Task: estimate the r²SCAN+U result for BaVOF4 (space group Pca21).
Answer: E_VBM − E_VBM(opposite spin) 2.02 eV and width of the fully spin-polarized energy window above the CBM 0.82 eV

Q: What does r²SCAN+rVV10 give for Ba2InNpS6 (space group P21/c)?
A: The E_VBM − E_VBM(opposite spin) is 0.54 eV and the width of the fully spin-polarized energy window above the CBM is 1.11 eV.

Q: What does r²SCAN+rVV10 give for Tl3CrPu2Se6 (space group C2/m)?
A: The E_VBM − E_VBM(opposite spin) is 0.31 eV and the width of the fully spin-polarized energy window above the CBM is 1.00 eV.

Task: estimate the r²SCAN+U result for UGeCl6 (space group R-3).
Answer: E_VBM − E_VBM(opposite spin) 0.89 eV and width of the fully spin-polarized energy window above the CBM 1.04 eV

Task: estimate the r²SCAN+rVV10 result for GdInI6 (space group C2).
Answer: E_VBM − E_VBM(opposite spin) 0.05 eV and width of the fully spin-polarized energy window above the CBM 0.07 eV

Task: estimate the r2SCAN meta-GGA result for AlCrSe3 (space group Pnma).
Answer: E_VBM − E_VBM(opposite spin) 0.08 eV and width of the fully spin-polarized energy window above the CBM 0.73 eV

Q: What does r²SCAN+rVV10 give for Eu4OI6 (space group P63mc)?
A: The E_VBM − E_VBM(opposite spin) is 2.67 eV and the width of the fully spin-polarized energy window above the CBM is 0.56 eV.

Q: What does r²SCAN+U give for MgMnV4O12 (space group C2)?
A: The E_VBM − E_VBM(opposite spin) is 1.39 eV and the width of the fully spin-polarized energy window above the CBM is 0.04 eV.

Task: estimate the r²SCAN+U+rVV10 result for Mg5FeCl12 (space group C2/m).
Answer: E_VBM − E_VBM(opposite spin) 0.71 eV and width of the fully spin-polarized energy window above the CBM 1.95 eV

Q: What does r2SCAN meta-GGA give for KGdP2O7·2H2O (space group P21/c)?
A: The E_VBM − E_VBM(opposite spin) is 0.04 eV and the width of the fully spin-polarized energy window above the CBM is 0.61 eV.

Task: estimate the r2SCAN meta-GGA result for La6CoGe2S14 (space group P3).
Answer: E_VBM − E_VBM(opposite spin) 0.03 eV and width of the fully spin-polarized energy window above the CBM 0.81 eV

Q: What does r2SCAN meta-GGA give for Ag2HfF7 (space group C2/c)?
A: The E_VBM − E_VBM(opposite spin) is 0.16 eV and the width of the fully spin-polarized energy window above the CBM is 3.45 eV.